PBE0@PBE run on Bi₂SSb₂Te₅ (Cm, monoclinic), sheet, 1 layer finished: VBM depth below vacuum = 5.61 eV
PBEsol run on GaIn₂N₅Sc₂(010) slab (Immm, orthorhombic), 9.1 Å film finished: VBM depth below vacuum = 4.26 eV